Simulation summary

Within r²SCAN, the C<sub>3</sub>Sn<sub>2</sub>Zr<sub>5</sub>(0001) surface (No. 166) (Sn termination above Zr and C and, on the other side, Zr termination above C) is found to have a surface energy averaged over both terminations of 1.95 J m-2 and an isotropic part of the mean tensile surface stress of 1.8 N/m.